DFT results

amorphous Si3N4, reaction Si-N + H2 → Si-H + H-N of one molecule with one Si-N bond, at one 1.79 Å bond picked for a low transition state, with the attacked Si bonded to 4 N, and the leaving N to 3 Si at angles of 108° and 123° to the bond by PBE0-D3(BJ) on r²SCAN+rVV10 geometries (remark: barely checked against measurements; a learned potential made the glass; other bonds change too; probably about 0.2 eV too low, to judge by coupled cluster on molecules) -> transition-state energy relative to the gas-phase molecule and pristine glass 1.36 eV, ΔE‡ relative to the molecule's lowest minimum beside the bond 0.67 eV
amorphous Al2O3 with 7.2 OH per nm², reaction Mo(CO)6 → Mo(CO)5* + CO at a full inhibitor layer of (dimethylamino)trimethylsilane (bound by SiMe3(NMe2) + H* → SiC3H9* + C2H7N; 2.7 per nm²), 1.11 nm² cell by ωB97M-V//r²SCAN+rVV10 (remark: not checked against measurements; from a constrained structure, not a true saddle; one patch of a glass that a learned potential made; the slab has a lower form) -> apparent activation energy relative to the separated reactants 1.19 eV, activation barrier relative to the adsorbed state 1.87 eV
amorphous SiO2 with 4.1 OH per nm², reaction Mo(cht)(CO)3 → Mo(cht)(CO)2* + CO (Mo(cht)(CO)3 = tricarbonyl(cycloheptatriene)molybdenum) at a full inhibitor layer of acetic acid (bound by AcOH + OH* → C2H3O2* + H2O; 3.4 per nm²), less one molecule per cell,, 1.45 nm² cell by ωB97M-V//r²SCAN+rVV10 (remark: not checked against measurements; from a constrained structure, not a true saddle; one patch of a glass that a learned potential made; the slab has a lower form) -> apparent activation energy relative to the separated reactants 1.33 eV, activation barrier relative to the adsorbed state 2.16 eV, ETS(inhibited) − ETS(uninhibited), each at its best site 0.98 eV
bare ruthenium(0001), reaction HfCl4 → HfCl3* + Cl* at a full inhibitor layer of butanethiol (bound by BuSH → C4H9S* + ½ H2; 5.7 per nm²), 1.57 nm² cell by optB88-vdW//r²SCAN+rVV10 (remark: not checked against measurements; the inhibitors move aside, over an unknown barrier; the top may be a constrained point on the way into the layer) -> apparent activation energy relative to the separated reactants 1.77 eV, ETS(inhibited) − ETS(uninhibited), each at its best site 4.02 eV
amorphous HfO2 with 6.7 OH per nm², reaction [C6H6N]* + MoCl5 → Cl* + [C6H6N]MoCl4 at a full inhibitor layer of aniline (bound by aniline + OH* → C6H6N* + H2O; 4.2 per nm²), 1.19 nm² cell by HSE06-D3(BJ)//r²SCAN+rVV10 (remark: not checked against measurements; from a constrained structure, not a true saddle; one patch of a glass that a learned potential made) -> apparent activation energy relative to the separated reactants -0.26 eV
bare W(110), reaction Hf(NMe2)4 → Hf(NMe2)3* + NMe2* (Hf(NMe2)4 = tetrakis(dimethylamido)hafnium) at a full inhibitor layer of pyridine (bound by pyridine → C5H4N* + ½ H2; 4.7 per nm²), less one molecule per cell,, 1.48 nm² cell by rev-vdW-DF2//r²SCAN+rVV10 (remark: not checked against measurements; the inhibitors move aside, over an unknown barrier) -> apparent activation energy relative to the separated reactants 1.90 eV, activation barrier relative to the adsorbed state 2.81 eV, ETS(inhibited) − ETS(uninhibited), each at its best site 4.90 eV, adsorbed-product state energy with respect to the isolated reactants 0.56 eV